DFT results

formula, symmetry, system, functional, remark, result
cubic Y2O3, Ia-3, "Be on Y's site, on the 8a site with 6 O neighbours at a mean 2.28 Å", HSE06 hybrid DFT, this charge state isn't settled, "shortest Be–O bond length, q = -1 1.60 angstrom; magnitude of the Be displacement from its lattice site for defect charge -1 1.07 angstrom"
rutile SnO2, P42/mnm, Be on Sn's site, DD-RSH-CAM, this charge state isn't settled, "shortest Be–O bond length, q = -2 1.58 angstrom; magnitude of the Be displacement from its lattice site for defect charge -2 0.95 angstrom"
ferroelectric orthorhombic zirconium dioxide, -, Be incorporated on the Zr sublattice (Be_{Zr}), r2SCAN meta-GGA, this charge state isn't settled, "shortest Be–O bond length, q = +3 1.65 angstrom; magnitude of the Be displacement from its lattice site for defect charge +3 0.86 angstrom; shortest Be–O bond length, q = +2 1.68 angstrom; magnitude of the Be displacement from its lattice site for defect charge +2 0.73 angstrom; shortest Be–O bond length, q = +1 1.60 angstrom; magnitude of the Be displacement from its lattice site for defect charge +1 0.95 angstrom"
monoclinic gallium(III) oxide, -, "Be incorporated on the Ga sublattice (Be_{Ga}), Wyckoff position 4i, 4-fold coordinated by O, average bond length 1.85 Å", r2SCAN meta-GGA, -, "shortest Be–O bond length, q = +1 1.56 angstrom; magnitude of the Be displacement from its lattice site for defect charge +1 0.41 angstrom; shortest Be–O bond length, q = 0 1.62 angstrom; magnitude of the Be displacement from its lattice site for defect charge 0 0.19 angstrom; shortest Be–O bond length, q = -1 1.64 angstrom; magnitude of the Be displacement from its lattice site for defect charge -1 0.07 angstrom"